DFT results

V_O with 2 added H near the a-Al$_{2}$O$_{3}$/a-InGaZnO$_{4}$ interface, d$_{int}$ = 1.2 Å (in a-Al$_{2}$O$_{3}$, from interface #1) by HSE06 (remark: one site in one model; includes a wider rearrangement of the stack; a lower structure may be missing; the passivant doesn't stay bonded at the defect; an unsure charge correction; not checked against measurements) => binding energy (positive if bound) relative to 2 separate atoms of interstitial H 5.2 Å into the amorphous Al$_{2}$O$_{3}$, Fermi level at the VBM of amorphous InGaZnO$_{4}$ -0.44 eV, energy gained by binding 2 separate interstitial H atoms from 5.2 Å into a-Al$_{2}$O$_{3}$ (positive if bound), E$_{F}$ at the middle of the a-InGaZnO$_{4}$ band gap -0.44 eV